Computed values

With r²SCAN, we obtain for the 18 Zn atoms in a-InGaZnO (In:Ga:Zn = 1:2:1) (pristine, quenched model 7) (remark: not checked against measurements; a learned potential made the glass) a one-sigma scatter of initial-state 1s BE shifts among Zn atoms of 0.27 eV, a lowest Zn 1s binding energy relative to the mean over Zn atoms (initial state) of -0.72 eV and a largest positive deviation of the initial-state Zn 1s core-electron binding energy (CEBE) from its mean over the atoms of 0.40 eV.